{"formula": "TlAsSe2", "sg": "P21/c", "xc": "r²SCAN0", "theoretical smallest direct gap [eV]": 2.48}
{"formula": "rock-salt europium(II) sulfide", "measured": "zone-centre LO phonon 266.5 cm⁻¹ (cubic, IR measurement)", "xc": "HSE06+D3", "maximum Gamma-point phonon wavenumber with the LO-TO correction [cm⁻¹]": 267, "longitudinal optical phonon frequency at the Γ point [cm⁻¹]": 267}